Calculated properties

Task: estimate the RPBE on rescaled r²SCAN geometries result for a suspended 0.81 nm diameter [111]-oriented nanowire of ruthenium monoaluminide (RuAl) (No. 221) (20 atoms/cell, cell formula Al10Ru10) (remark: this method missed its lab check on elements' work functions).
Answer: work function 4.30 eV

Task: estimate the r²SCAN+rVV10 result for single K atom on suspended 1H-MoS2 monolayer with a 21.8° 5-7 tilt grain boundary having S-S bonds (at the highest point of the minimum-energy path through the sheet).
Answer: atom–sheet distance, measured from the sheet's mid-plane 0.00 Å, q_Bader(K) 0.60 e, shortest K-Mo distance 2.61 Å, shortest K-S distance 2.71 Å and energy penalty for distorting the sheet 3.15 eV

Q: What does r²SCAN+rVV10 give for a C atom (bonded to 3 H and Al; one of 2 alike) of intact adsorbed AlMe2(OiPr) on α-cristobalite SiO2(101) surface with 2.4 OSi(CH3)3 and 2.4 OH groups per nm² (0.61 nm⁻² coverage) (remark: one of several forms of this termination)?
A: The internuclear distance of the carbon-hydrogen bond is 1.09 Å, the internuclear distance of the carbon-aluminum bond is 1.95 Å and the height above the topmost non-hydrogen atom of the adsorbate-free surface is -2.2 Å.

Task: estimate the PW6B95-D3(BJ)//ωB97X-D3(BJ) result for the gas-phase protolysis Cu(acac)2 + HCOOH → Cu(HCOO)(acac) + Hacac (Hacac: acetylacetone (enol), acac: acetylacetonate) (remark: the same calculation in ωB97M-V missed its lab check on activation energies; the saddle lies below the separated products).
Answer: enthalpic barrier at 298 K from infinitely separated reactants along the doublet reaction path -0.5 kJ mol⁻¹

Task: estimate the ωB97M-V/SMD//B3LYP-D4 result for the reaction intermediate for cleavage of the In–N bond in In(OH)2(H2O)-NH2 (InN cluster model) by H3PO4 in aqueous solution (3 further explicit waters, etchant at 1 mol/L, a path on which the metal first binds the new group; at this point: with the bond whole and a new group other than water on the metal).
Answer: WBI(In–N_leaving) 0.35, IAO net charge q(In) of the central atom 1.57 e and IAO charge on the leaving N -0.81 e

Task: estimate the r²SCAN+rVV10 result for tetragonal (P42/nmc) Hf0.5Zr0.5O2 with Ga on 3.12% of the cation sites and Ta on 3.12% of the cation sites (stress-free, one quasi-random Hf15Zr15GaTaO64 cell).
Answer: ρ 8.304 g/cm^3 and ω_eff of the polar phonons 181 cm⁻¹

Q: What does harmonic transition-state theory on RPBE//rev-vdW-DF2 give for COOH* decomposition to CO* and OH* over the N-terminated (10-11) facet of epsilon-TaN?
A: The 200 °C forward rate constant, log10(k/s⁻¹) is 5.9, the 300 °C forward rate constant, log10(k/s⁻¹) is 7.2, the 400 °C forward rate constant, log10(k/s⁻¹) is 8.1 and the log10 kb (s⁻¹ per site, unit coverages) at 300 °C is 0.0.

Q: What does rev-vdW-DF2//r²SCAN+rVV10 give for Cl adatom on H-terminated Ge(111) (one H per top-layer Ge atom) (adsorbate density 0.80 nm^-2) (remark: not checked against measurements; at best metastable, as a reacted form is lower in r2SCAN+rVV10; a bond of the surface opens)?
A: The E_ads (negative for stable adsorption) is -1.53 eV and the E(adsorbate/surface) − E(surface) − ½E(Cl2) is -0.12 eV.

Q: What does PBEsol on r²SCAN geometries give for silver on a zinc site at an I2-type (0001) stacking fault in zinc(II) oxide (ZnO) (No. 186) (net charge -1 e) (remark: not checked against measurements)?
A: The dopant segregation energy at the site closest to the fault plane, taken from the side of the polar fault with the lower dopant energy, negative values meaning segregation is favored is 0.000 eV and the minimum segregation energy over sites near the planar fault, for the side of the polar fault on which the defect has the lower energy, negative if bound to the fault is -0.003 eV.

Q: What does PBEsol give for random vacancies on the Cu sublattice of Cu3Al (No. 59) (8% of Cu sites, equivalent to 6.2 per 100 total lattice sites) (remark: a cell changed shape, which a film might not allow)?
A: The density of states at the Fermi level is 0.28 states/(eV atom).

Task: estimate the HSE06 on r²SCAN geometries result for an O atom (bonded to 2 In and 1 Ga at 1.89 to 2.10 Å) in amorphous In-Ga oxide (In:Ga = 1:2) (defect-free, quenched sample 2) (remark: such values missed their lab check; a learned potential made the glass).
Answer: ¹⁷O quadrupole coupling constant (C_Q) 5.30 MHz

Task: estimate the rev-vdW-DF2//r²SCAN+rVV10 result for an inhibitor layer of (diethylamino)trimethylsilane (bound by SiMe3(NEt2) + H* → SiC3H9* + C4H11N) on amorphous HfO2 with 6.7 OH per nm² (1.19 nm² cell) (remark: r2SCAN+rVV10 missed its lab check on layers' densities and losses; one patch of a glass that a learned potential made).
Answer: θ_sat, until sites run out or further molecules gain over 0.5 eV less than the first 2.5 molecules per nm²

Q: What does r²SCAN+rVV10 give for SiH2Cl2(ads) on clean Ti(0001) (coverage 0.84 per nm², reacted: split into SiH (on Ti), H (on Ti) and 2 × Cl (on Ti), 1 Si-H and 2 Si-Cl bonds opened) (remark: the slab's magnetism is unchecked; the slab's magnetism is probably much exaggerated)?
A: The shortest bond length between an Si atom of the adsorbate and an Ti atom of the surface is 2.49 Å, the shortest bond length between an Cl atom of the adsorbate and an Ti atom of the surface is 2.47 Å and the shortest bond length between an H atom of the adsorbate and an Ti atom of the surface is 1.95 Å.

Q: What does optB88-vdW//r²SCAN+rVV10 give for the reaction Hf(NMe2)4 → Hf(NMe2)3* + NMe2* (Hf(NMe2)4 = tetrakis(dimethylamido)hafnium) on pristine Pt(111) (supercell area of 1.07 nm²) (remark: r2SCAN+rVV10 missed its lab check on barriers; a higher saddle may lie on the way; crowded by its periodic images; its electronic state is in doubt)?
A: The activation barrier from the adsorbed state is 1.00 eV and the energy of the transition state with respect to the separated reactants is -2.66 eV.

Task: estimate the r²SCAN result for the point defect C_i in β-trisilicon tetranitride (net spin moment: 1 μB for charge -1, 0 μB for charge -2, metastable defect configuration for charge -2) (remark: such values missed their lab check).
Answer: Franck–Condon relaxation energy in charge state -1 after a vertical transition from charge state -2 1.65 eV and Franck–Condon relaxation energy in charge state -2 after a vertical transition from charge state -1 0.90 eV

Task: estimate the r²SCAN+rVV10 result for the etch reaction CuCl(s) + CNCH3(g) → CuCl(CNCH3)(g) of bulk crystalline CuCl (F-43m).
Answer: energy change of the overall reaction per etched atom -0.08 eV

Q: What does r²SCAN give for the point defect Fe_Mg in normal spinel magnesium aluminum oxide?
A: The m_loc(Fe), q = 0, PAW-sphere projection is 3.57 Bohr magnetons and the m_loc(Fe), q = -1, PAW-sphere projection is 2.68 Bohr magnetons.

Task: estimate the r²SCAN result for Al in place of Ni at the Σ = 5 (310) symmetric tilt grain boundary (tilt axis [001]) in fluorite NiSi2 (areal solute density 1/0.92 nm⁻²) (remark: not checked against measurements; the fracture surfaces are metastable; the cut leaves faces that lie above the crystal's plain ones).
Answer: Rice-Wang change in work of separation per solute atom, solute at its most stable site on either fracture surface (negative if embrittling) -0.99 eV, change in the Griffith work of interfacial separation due to the solute (most stable site on either fracture surface) -0.17 J/m² and energy to transfer the solute from a substitutional site in bulk NiSi2 to its most stable site on either fracture surface -3.13 eV

Task: estimate the r²SCAN result for Si at the (11-24)[1-100] symmetric tilt grain boundary of hcp Ru (most favorable segregation site, 1 solute per 0.65 nm²).
Answer: solute-to-nearest-Ru distance for the Si solute 2.27 Å, net Bader charge of the Si solute 0.99 e and V_Voronoi of the Si solute 11.4 Å³

Task: estimate the r²SCAN result for Zn/Si co-substituted Al0.75Sc0.25N in the layered hexagonal phase, kept flat, with cation-site fractions of 8.33% and 8.33%, respectively (zero pressure, one Al28Sc12Si4Zn4N48 SQS) (remark: not checked against measurements).
Answer: lattice parameter a 3.393 Å and cell parameter c 4.286 Å

Task: estimate the HSE06+D3(BJ)//r²SCAN+rVV10 result for a 4-atom Cu nanocluster on NH2- and H-functionalized Si(100)-(2×1) (one of each per dimer, all NH2 along one edge of the row) (unreacted on the surface) (remark: the same calculation in r2SCAN+rVV10 missed its lab check; may include a change of the surface itself; an atom lies within the surface; rests on an intact structure that is metastable against reacting with the surface).
Answer: energy of the heaped or upright form less the flat-lying form -0.01 eV

Task: estimate the r²SCAN+rVV10//rev-vdW-DF2 result for the reaction Mo(PhEt)* → Mo* + PhEt* on Mo(111) (PhEt: ethylbenzene) (remark: the same calculation in rev-vdW-DF2 missed its lab check; no saddle, as the path falls straight to the products).
Answer: barrier along the proposed path, relative to the adsorbed reactant 0.69 eV

Task: estimate the rev-vdW-DF2 result for the (001) surface of tungsten silicide (WSi2) (No. 139) (outer planes as cut: Si/Si/W/Si at depths of 0.0/1.3/2.6/3.9 Å, axes: 3.2 × 3.2 × 7.9 Å) (remark: not checked against measurements).
Answer: γ_surf (at mid-range chemical potentials) 2.94 J/m², γ_surf (Si-poor limit) 3.28 J/m² and γ_surf (Si-rich limit) 2.60 J/m²

Task: estimate the ωB97M-V//ωB97X-D3(BJ) result for the gas-phase ligand exchange Ir(acac)(cod) + SiH2Cl2 → Ir(cod)Cl + SiH2ClOC(CH3)(CHC(CH3)(O)) (acac: acetylacetonate, cod: 1,5-cyclooctadiene) (remark: not checked against measurements; the saddle lies below the separated products).
Answer: 298 K activation enthalpy for the singlet channel measured from the separated-reactant asymptote 57.1 kJ mol⁻¹

Q: What does RPBE on r²SCAN geometries give for an extra B atom in amorphous Ti37Al27C36 (relaxed from the largest voids, mean over sites) (remark: the same calculation in r2SCAN missed its lab check; a learned potential made the glass; the glass settled further at some sites; single hops understate the barrier to diffusion)?
A: The Em of the easiest single hop is 1.09 eV and the E_sol at the saddle point of the easiest hop, referenced to bulk B is 1.15 eV.

Task: estimate the LC-ωPBE-D3(BJ)/SMD//B3LYP-D4 result for the Si–Si cleavage step in silicon wet etching by aqueous OH⁻ with N(CH3)4⁺ (cluster model Si(SiH3)2(OH)-SiH3) (associative mechanism, 3 additional explicit waters, preformed etchant complex at 1 mol/L) (remark: this method missed its lab check; the change with temperature is unreliable).
Answer: log10 of the Eyring rate constant per bond (s⁻¹) at 80 °C and 1 M preassociated etchant 4.8

Task: estimate the RPBE//rev-vdW-DF2 result for Al/Ir-terminated IrAl(110) with adsorbed Al(C2H5)F2 (remark: the same calculation in rev-vdW-DF2 missed its lab check on binding energies).
Answer: ΔG of adsorption at 200 °C and a pressure of 10 Pa, harmonic adsorbate model 0.13 eV, ΔG of adsorption at 300 °C and a pressure of 10 Pa, harmonic adsorbate model 0.42 eV and ΔG of adsorption at 400 °C and a pressure of 10 Pa, harmonic adsorbate model 0.70 eV

Q: What does ωB97M-V/SMD//B3LYP-D4 with no outer waters give for the water-solvated [Fe(C2O4)(OH)(H2O)3] complex (octahedral, sextet, ligand bound by 2 carboxyl O; ligand, in any protonation state: oxalate)?
A: The Fe IAO atomic charge is 1.90 e, the intrinsic atomic orbital charge on the oxalate ligand is -1.62 e, the average intrinsic atomic orbital (IAO) charge per coordinated water molecule is 0.11 e, the net IAO charge on coordinated hydroxide is -0.60 e, the max q_IAO(H) is 0.441 e and the spin population ρs(Fe) is 4.30.

Task: estimate the r²SCAN+rVV10 result for an Zn(0001) substrate with a pseudomorphic Cu coating (2 atomic layers).
Answer: work function 4.89 eV, minimum interatomic distance between the first monolayer and substrate Zn 2.56 Å, Bader charge per atom in the first layer -0.02 e, absolute Hirshfeld spin moment per atom of the top layer 0.00 Bohr magnetons and surface-layer d-band centre with respect to the Fermi level -2.43 eV

Q: What does r²SCAN give for the ISF lying in the (111) plane of zinc telluride (ZnTe) (No. 216) (biaxially stretched by 2% in the plane, recurring with a period of 49 Å) (remark: not checked against measurements; a shift away from the gap comes only from the repetition)?
A: The calculated band-gap shrinkage is -0.017 eV, the VBM shift relative to the perfect crystal is -0.008 eV and the conduction band minimum relative to that of the pristine bulk is 0.009 eV.

Q: What does LAK on r²SCAN geometries give for an H atom (of a hydroxyl; nearest O at 0.972 and 2.64 Å; its O has In at 2.20 Å (which has 5 O), In at 2.25 Å (5 O)) at an O vacancy holding two H (charge +2; as one H on metal and a hydroxyl; the missing O was bonded to 4 In; nearest metals In at 2.1 Å, In at 2.3 Å, In at 2.6 Å, In at 2.6 Å and In at 3.3 Å) in amorphous In-Ga-Zn oxide (In:Ga:Zn = 4:2:3) (remark: such values missed their lab check, which had only other elements; a learned potential made the glass)?
A: The NQCC C_Q for ²H is 0.286 MHz and the asymmetry ηQ of the quadrupole coupling tensor is 0.04.

Q: What does r²SCAN give for a Zn atom (bonded to 4 O; 3.11 Å from the defect) at an O vacancy holding one H (charge -1; as H on metal; the missing O was bonded to 3 In and 1 Ga; nearest metals Ga at 2.3 Å, In at 2.3 Å, In at 2.4 Å, In at 2.5 Å and Zn at 3.1 Å) in a-InGaZnO (In:Ga:Zn = 1:2:1) (remark: not checked against measurements; a learned potential made the glass; it may ionize in a larger cell; metals trap two of the electrons, and in HSE06 such forms are almost never as stable as charge +1; includes a lasting rearrangement of the glass; without the cell's charged background, about 0.2 eV higher per unit of positive charge; with the core hole its sign may differ)?
A: The Zn 1s XPS binding energy shift (initial-state approximation) referenced to the mean of all Zn sites in the defect-free film is 0.10 eV and the defect-induced initial-state shift in the Zn 1s binding energy of the same atom is -0.32 eV.